Calculated properties

LAK on r2SCAN geometries gives an O atom (bonded to 1 In and 3 Zn; 2.57 Å from the defect) at interstitial H (charge +1; as a hydroxyl; nearest metals Zn at 2.4 Å, Zn at 2.6 Å, In at 2.7 Å, In at 2.9 Å and In at 2.9 Å) in amorphous InZnO_x (In/Zn = 2/1) (remark: such values missed their lab check; a learned potential made the glass) a ¹⁷O QCC (C_Q) of -2.83 MHz.
binary-encounter-Bethe (BEB) theory on G0W0 levels//ωB97X-D3(BJ) gives gaseous SiMe3(dmp) (name: (3-dimethylaminopropyl)trimethylsilane) (remark: not checked against measurements) an incident electron energy at maximum ionization cross section of 70 eV.
harmonic transition-state theory on r2SCAN+rVV10//rev-vdW-DF2 predicts that the reaction Hf(HCl)(NH2)Cp2Cl* → Hf(NH2)Cp2Cl* + HCl* on Hf/N-terminated HfN(100) (remark: the same calculation in rev-vdW-DF2 missed its lab check on barriers; an adsorbate's ring lies on the surface, and has nearly left its metal; only an estimate, as no saddle converged; a reactant or product has no intact minimum; further bonds break past the saddle) has a log10 of the forward rate constant in s⁻¹ at 200 °C of 11.4, a log10 of the forward rate constant in s⁻¹ at 300 °C of 11.5 and a log10 of the forward rate constant in s⁻¹ at 400 °C of 11.6.
r2SCAN+rVV10 predicts that the reaction SiH3* → SiH2* + H* (decomposition of an adsorbed fragment; the group's H moves to a surface Si atom that is three or more bonds from its site, and its Si atom bonds to a surface Si atom that is two bonds from its site) at the two atoms of one dimer (Si-SiH3 and Si-H) on otherwise clean Si(001)-2×1, strained by −3.0% in its plane (2.22 nm² cell) (remark: this method missed its lab check on barriers; a state with two lone dangling bonds may have a lower, spin-polarized form) has a reaction barrier of 1.02 eV and a barrier for the reverse reaction of 1.64 eV.
DFT (PBEsol) gives antipolar o-Hf0.5Zr0.5O2 (Pbca) with uncompensated V_O on 1.56% of O sites (clamped to the polar phase's (001) plane at 0% biaxial strain, in its own lowest orientation, one quasi-random Hf16Zr16O63 cell) (remark: not checked against measurements) a ΔE vs. polar Pca21 film of -15.4 meV per formula unit.
PBEsol ΔSCF on r2SCAN+rVV10 geometries predicts that a surface Co atom (bonded to 9 Co, and to F of the adsorbate; level with the adsorbate-free surface's top heavy atom; one of 6 alike) beside reacted SF4 (split into F2S (on Co) and 2 × F (on Co)) on adsorbate-free Co(0001) (coverage 1.19 per nm²) (remark: its lab check passed, but had no case like this; its calibration, in a metal, may not carry over; other products may be lower; about the mean of a spin-split line) has a Co 2p3/2 BE (vs. EF, one-point calibration to experiment) of 778.19 eV.
r2SCAN meta-GGA predicts that AlP (F-43m) with C on 6.25% of the P sites (1.5×10²¹ cm⁻³) (periodic array of neutral dopants, at the undoped r2SCAN lattice) (remark: not checked against measurements) has a change in Fermi level penetration into the valence band caused by the spin–orbit interaction (undoped host, rigid-band model, matched hole concentration) of 0.019 eV.
r2SCAN meta-GGA predicts that diffusion of the interstitial Cu along the Σ5 (210)[001] symmetric tilt grain boundary in rock-salt TiN (remark: not checked against measurements) has a segregation energy referenced to the identical defect in bulk TiN (negative values favor segregation) of -6.92 eV.
r2SCAN+rVV10 on rev-vdW-DF2 geometries predicts that an ordered monolayer of the phosphonic acid C10H6F17O3P (R-PO(OH)2 → RPO3* + H2, R = 1H,1H,2H,2H-perfluorodecyl) on bare Ta(110) substrate (3.72 molecules per nm², 2 per cell) (remark: this kind of calculation missed its lab check; such changes were mostly too negative) has a work function difference (coated minus uncoated) of -1.19 eV.
RPBE//r2SCAN+rVV10 gives the reaction O-H* + O-In(NMe2)2* → (O)2In(NMe2)* + HNMe2 (later ligand exchange; following O-H* + In(NMe2)3 → O-In(NMe2)2* + HNMe2; the grafted In is bonded to two O of the surface) on hydroxylated bixbyite In2O3(111) with 3.4×10¹⁴ cm⁻² bridging OH groups (1.78 nm² cell) (remark: not checked against measurements) a reaction energy to separated products at the most favourable site found of 0.08 eV and a reaction energy with products still adsorbed of -0.07 eV.
HSE06 hybrid DFT predicts that nitrogen substituting for oxygen together with added hydrogen near the amorphous Al2O3/amorphous InGaZnO4 interface (6.6 Å into the amorphous InGaZnO4 from interface 2) (remark: one site in one model; includes a wider rearrangement of the stack; its depth differs with its charge; not checked against measurements) has a binding energy of H relative to a free H atom (positive if bound), charge state +1 before and after binding of 3.97 eV.
r2SCAN on HSE06 geometries gives a Fe dopant on a La site in hexagonal lanthanum oxide (P-3m1) (charge +2, spin 7/2, about Cs symmetry, nucleus: O with 1 Fe at 1.91 Å and 3 La at 2.61 to 2.85 Å, 1.91 Å from the atom with the most spin) a ¹⁷O quadrupolar coupling constant CQ of 0.69 MHz and a net unpaired spin inside the atomic Voronoi polyhedron of 0.505 electrons.